Calculated properties

With HSE, we obtain for KNa2N9 in #12 (remark: doubtful: it includes the strain energy of another functional's geometry) an excess enthalpy over a mechanical mixture of R-3m KN3 and R-3m NaN3 of 5.843 meV atom⁻¹.